First-principles data

| Crystal | Space group | Method | Remark | Formation energy from the elements [eV per atom] |
|---|---|---|---|---|
| InGa2Sb3 | I-4m2 | LDA | - | -0.09 |
| trigonal Ga2TeSe | P3m1, No. 156 | r²SCAN | doubtful: it includes the strain energy of another functional's geometry | -0.54 |